DFT results

r2SCAN meta-GGA gives Ca3ErPd4 (space group P4/mmm) (remark: 4f moments left out) a net moment of 0.00 μB/atom.

Meep, on r²SCAN predicts that monoclinic Ca2RuIrO6 (space group P21/c) (gap: HSE06, wavelength: 248, period: 100, width: 30, height: 150) has a wire-grid extinction ratio at 248 nm of 17.6 dB and a wire-grid transmittance at 248 nm of 51 %.

DFT (PBEsol) predicts that HfTi4Bi4 (space group I4/m) has a bulk modulus of 65 GPa.

r²SCAN+rVV10 predicts that a (110)-oriented surface of monoclinic CsNaZnTe2 (space group C2/c) (remark: perhaps lowered by a distortion) has a surface energy of 0.29 J/m2.